Calculated properties

PET-OMat-S (machine-learned potential) predicts that Ga2AlAs3 (P31m) (remark: without LO-TO splitting) has a highest optical phonon frequency at Γ of 343 cm-1. PET-OMat-S (machine-learned potential) gives MgAg2SbS4 (I-42m) a Voigt–Reuss–Hill shear modulus of 9.44 GPa, a VRH-averaged elastic modulus E of 26.62 GPa, an elastic tensor component C11 of 59.06 GPa, an elastic tensor component C12 of 45.94 GPa, an elastic tensor component C13 of 43.69 GPa and an elastic tensor component C33 of 60.18 GPa. PET-OMat-S+D3(BJ) (machine-learned potential) predicts that InGaSSe2 (R3m) has a bulk modulus K of 32 GPa. PBEsol gives BaPtWO6 (P312) a Debye temperature derived from elastic moduli of 286.6 K. r2SCAN gives Ba4Sr2Se3Te3 (P-1) a formation enthalpy of -2.2 eV/atom. r2SCAN gives RbK3Zn2As2H2 (Pm) (-1.2% uniaxial strain along [001]) a cell volume per atom of 26 Å³ per atom. LDA gives SrMg2H6 (P-31m) a Voigt–Reuss–Hill shear modulus of 21.52 GPa, a VRH-averaged elastic modulus E of 54.84 GPa, an elastic tensor component C11 of 79.52 GPa, an elastic tensor component C12 of 27.70 GPa and an elastic tensor component C13 of 24.61 GPa. rev-vdW-DF2 predicts that InGeTe2 (R-3m) (+3% biaxial strain in the (0001) plane) has a near-Fermi-level density of states (DOS, window half-width ≈ 0.2 eV) of 0.483 states/eV per atom, an average electron speed at the Fermi level of 6.890 10⁵ m/s, an E_strained − E_unstrained of 8.514 meV atom⁻¹ and a mean in-plane normal stress in the tension-positive convention of 1.500 GPa. PBEsol gives Y2PTe (R-3m) a resistivity ρ at 300 K of 22 μΩ·cm. HSE06 gives Pb5S4Se (R3m) a theoretical E_g of 2.0 eV. HSE06 gives Fe3Si (triiron silicide) (Fm-3m) (-3.6% uniaxial strain along [110]) a magnetic moment of 2.0 μB/atom. Measurements on unstrained Fe3Si (DO3, Fm-3m) find a saturation moment per atom of 1.2 μB (extrapolated to 0 K). CHGNet 0.3.0 (machine-learned potential) gives MgCdS2 (R3m) (-1.5% biaxial strain in the (0001) plane) an E_strained − E_unstrained of 1.923 meV atom⁻¹ and a mean in-plane normal stress in the tension-positive convention of -0.827 GPa. HSE06 gives CsNaSe (P-6m2) (on the lattice of CsNaS) a theoretical E_g of 2.8 eV. r2SCAN predicts that Mo3WO12 (Cm) (+1.2% biaxial strain in the (001) plane) has a cell volume per atom of 14 Å³ per atom. HSEsol gives Ni2Sn3 (P63/mmc) a theoretical E_g of 0.0 eV. HSE06 predicts that TaTi2Co9 (P-3m1) has a theoretical E_g of 0.0 eV.